Computed values

[r2SCAN+D4] tetragonal CeC2(110), 10.5 Å film: surface energy γ = 0.9 J/m^2
[r²SCAN] angelellite (Fe4As2O11) [P-1], Mn substituting for Fe (site 2 of 2), 1 in 8 (remark: not the ground state): substitutional energy = -1.3 eV
[r2SCAN+SOC] Ti4VIr3(100) [No. 139], 4.3 Å film (remark: doubtful): surface energy γ = 2.1 J/m^2
[PBEsol+DMFT] TaVMn2Ir2Al2 [No. 115], neutral vanadium on the manganese site, 32-atom cell: maximum dynamically screened moment of a d shell in the paramagnetic state = 1.831 μB, maximum instantaneous local moment of a d shell = 2.435 μB